DFT results

Crystal; Case; Method; Remark; Thermodynamically stable charge state for all Fermi levels in the In0.5Ga0.5As gap [e]
an O vacancy near the interface of Al2O3 on cation-terminated In0.5Ga0.5As(001); 3.3 Å into the amorphous Al2O3 from interface 2, the lower cation-terminated (001) face of In0.5Ga0.5As against Al2O3, at a site bonded to 3 Al; r²SCAN; "one site in one model; shallow levels aren't counted; a nearby site is lower; a lower state of another sort isn't counted; a lower structure may be missing"; 2